Simulation summary

La2TeS2 (space group P-3m1)
functional: r2SCAN+rVV10
elastic constant (C11): 90.9 GPa
elastic constant (C12): 52.8 GPa
elastic constant (C13): 42.1 GPa
elastic constant (C33): 79.7 GPa
elastic constant (C44): 35.8 GPa
elastic constant (C14): 3.2 GPa